| Formula | Symmetry | Case | Theory | Remark | Result |
|---|---|---|---|---|---|
| orthorhombic C3 Nb1 Si1 Ta3 | Immm, No. 71 | neutral missing C atom (v_C) (next to 2 Nb and 4 Ta), 32-atom cell | DFT-PBE | - | density of states within about 0.4 eV of the Fermi energy 0.460 states/eV per atom |
| TiSi | Cmmm | (010) surface, 16.4 Å film | DFT-PBEsol | - | average nearest-neighbor distance 2.623 angstrom; film thickness (nucleus to nucleus) 14.41 angstrom; separation of the closest pair of atoms 2.623 angstrom |
| BiSbS3 | - | Ti substituting for Bi in a sheet, 1 in 4 | DFT-PBE | doubtful: the moment doesn't fit the electron count, so bands are partly filled on this k-mesh | net spin magnetization integrated over the cell 0.778 μB; maximum spin magnetic moment on a single atom 0.525 μB |
| KGaF4 | I-4m2 | - | DFT (LDA) | - | harmonic mean of the directional hole effective masses 3.719 m0 |
| Bi2 S3 Sb2 Te3 | - | free-standing 2D crystal | DFT-PBE | - | average nearest-neighbor distance 2.828 angstrom; thickness t measured between outermost atomic centres 7.219 angstrom; cell parameter a 4.199 angstrom; b lattice parameter 7.272 angstrom; mean separation ⟨d⟩ between sulfur and its 3 closest neighbors 2.826 angstrom |
| tetragonal Ba4 Cl4 F1 H3 | I-42m, No. 121 | - | PET-MAD-S 1.6 (machine-learned potential) | - | v_t (polycrystal) 2.139 km s⁻¹; θ_D from elastic constants 248.4 K |
| monoclinic Ga1 In5 S1 Se5 | Cm, No. 8 | free-standing 2D crystal, 2 layers | PBE+D3(BJ) | - | harmonic mean of the directional hole effective masses 2.358 m0 |
| ScSbSeTe2 | R3m | sheet, 1 layer | PET-OMat-S (machine-learned potential) | doubtful: it includes the strain energy of another functional's geometry | heat of formation -0.7 eV per atom |
| orthorhombic Ge4 Nb1 O16 Ti2 Zr1 | I222, No. 23 | - | DFT-r2SCAN | doubtful | density of states within about 0.4 eV of the Fermi energy 0.153 states/eV per atom; spin polarization near the Fermi level 67.42 % |
| monoclinic Pb3 Se2 Te1 | C2/c, No. 15 | - | DFT-r2SCAN | - | cell parameter a 7.704 angstrom; b lattice parameter 13.40 angstrom; lattice parameter c 7.715 angstrom; D_calc 8.028 g/cm3; average nearest-neighbor distance 3.096 angstrom; conventional unit-cell parameter β 109.5 degrees |
| rhombohedral Ge1 Sb2 Se4 | R3m, No. 160 | free-standing 2D crystal, 1 layer | DFT (LDA) | doubtful | CBM depth below vacuum 5.9 eV |
| zinc-blende cadmium oxide | - | neutral missing O atom (v_O), 32-atom cell | DFT-PBEsol | - | mean outward relaxation of the nearest neighbours around the defect -0.255 angstrom; maximum atomic displacement in the host lattice 0.255 angstrom |